Calculated properties

LiZrSe$_2$ (P$\bar{3}$m1, #164), +1.5% uniaxial strain along [0001], other dimensions held / DFT (r2SCAN) / average DOS within approximately ±0.2 eV of the Fermi level 0.408 states/eV per atom / mean magnitude of the group velocity on the Fermi surface 5.128 10⁵ m/s / energy relative to the unstrained structure 1.316 meV atom⁻¹ / uniaxial stress σ (positive in tension) 1.357 GPa
AuIn$_2$ (I4/mcm, #140) / r2SCAN+SOC / average DOS within approximately ±0.2 eV of the Fermi level 0.343 states/eV per atom
HfTa$_2$VC$_3$ (R3m, #160) / BEEF-vdW / average DOS within approximately ±0.2 eV of the Fermi level 0.656 states/eV per atom
CaPd$_2$Ag$_4$ (I4/mmm, #139) / AM05 / average DOS within approximately ±0.2 eV of the Fermi level 0.328 states/eV per atom
AsCu$_3$ (Pm$\bar{3}$m, #221), at 3 GPa / LDA (VWN) / average DOS within approximately ±0.2 eV of the Fermi level 0.278 states/eV per atom
FeNi$_2$ZnN (P4/mmm, #123) / DFT (PBEsol) (remark: doubtful: two programs disagree under PBEsol) / average DOS within approximately ±0.2 eV of the Fermi level 0.754 states/eV per atom / spin polarization P close to the Fermi level 16.63 %
CaPdAg (Imma, #74) / hybrid DFT (HSE06) / average DOS within approximately ±0.2 eV of the Fermi level 0.283 states/eV per atom
YNi$_2$GeSb (I4mm, #107) / DFT (LDA) / average DOS within approximately ±0.2 eV of the Fermi level 0.448 states/eV per atom
CuCo$_5$ (P$\bar{6}$2m, #189) / AM05 / average DOS within approximately ±0.2 eV of the Fermi level 0.784 states/eV per atom / spin polarization P close to the Fermi level -58.64 % / largest local magnetic moment (spin contribution) 1.598 μ_B
Mg2PtCu (Fm-3m) / DFT (PBEsol) / average DOS within approximately ±0.2 eV of the Fermi level 0.311 states/eV per atom / mean magnitude of the group velocity on the Fermi surface 10.19 10⁵ m/s / Voigt–Reuss–Hill shear modulus 33.17 GPa / E$_{VRH}$ 89.90 GPa / free-carrier plasma energy averaged over all directions 7.617 eV / direction-averaged resistivity scaling figure of merit (ρ$_{0λ}$) 8.862 10⁻¹⁶ Ω m²
Ba2AgSi (R3m) / DFT (PBEsol) / average DOS within approximately ±0.2 eV of the Fermi level 0.681 states/eV per atom / mean magnitude of the group velocity on the Fermi surface 2.640 10⁵ m/s / Voigt–Reuss–Hill shear modulus 7.64 GPa / E$_{VRH}$ 19.67 GPa / second-order elastic constant C$_{11}$ 49.79 GPa / second-order elastic constant C$_{12}$ 9.25 GPa
Rh$_4$Fe (I4/m, #87) / v2-sregTM (remark: not the ground state) / average DOS within approximately ±0.2 eV of the Fermi level 1.179 states/eV per atom / spin polarization P close to the Fermi level 9.37 % / largest local magnetic moment (spin contribution) 3.049 μ_B
LaNiSiN (P4/nmm, #129) / BEEF-vdW / average DOS within approximately ±0.2 eV of the Fermi level 0.487 states/eV per atom
CaCd$_5$ (P6/mmm, #191) / DFT (r2SCAN) / average DOS within approximately ±0.2 eV of the Fermi level 0.355 states/eV per atom / free-carrier plasma energy averaged over all directions 5.676 eV / in-plane Drude plasma frequency 5.358 eV / intraband plasma energy for polarisation parallel to the c axis 6.263 eV / direction-averaged resistivity scaling figure of merit (ρ$_{0λ}$) 14.97 10⁻¹⁶ Ω m² / ab-plane ρ × λ 15.65 10⁻¹⁶ Ω m²
IrNiCu (I4mm, #107) / MS0 / average DOS within approximately ±0.2 eV of the Fermi level 1.147 states/eV per atom / mean magnitude of the group velocity on the Fermi surface 3.017 10⁵ m/s
Zr2S (P63/mmc) / HSEsol / average DOS within approximately ±0.2 eV of the Fermi level 0.310 states/eV per atom
SrPdGa (P$\bar{6}$m2, #187) / vdW-DF3-opt1 / average DOS within approximately ±0.2 eV of the Fermi level 0.651 states/eV per atom
ZrTaV$_2$Ge$_2$ (P4mm, #99) / DFT (r2SCAN) / average DOS within approximately ±0.2 eV of the Fermi level 0.379 states/eV per atom
W$_3$Mo (P4/mmm, #123) / TM / average DOS within approximately ±0.2 eV of the Fermi level 0.500 states/eV per atom / mean magnitude of the group velocity on the Fermi surface 6.137 10⁵ m/s
CaYPd$_4$Mg$_2$ (P$\bar{6}$m2, #187) / DFT (LDA) / average DOS within approximately ±0.2 eV of the Fermi level 0.419 states/eV per atom
NaZr$_2$PTe$_2$ (R$\bar{3}$m, #166), on the lattice of NaZr2AsTe2 / BEEF-vdW / average DOS within approximately ±0.2 eV of the Fermi level 0.314 states/eV per atom
LuCo$_4$Ga (F$\bar{4}$3m, #216) / LDA (VWN) / average DOS within approximately ±0.2 eV of the Fermi level 1.493 states/eV per atom / spin polarization P close to the Fermi level -57.77 % / largest local magnetic moment (spin contribution) 1.139 μ_B
ZrAl3-type Pd$_3$In (I4/mmm, #139), +2% uniaxial strain along [001] / DFT (PBEsol) / average DOS within approximately ±0.2 eV of the Fermi level 0.483 states/eV per atom / energy relative to the unstrained structure 1.420 meV atom⁻¹ / uniaxial stress σ (positive in tension) 1.471 GPa
Hf$_2$TiSe$_3$Te$_3$ (P3m1, #156), at 1.5 GPa / rVV10 / average DOS within approximately ±0.2 eV of the Fermi level 0.314 states/eV per atom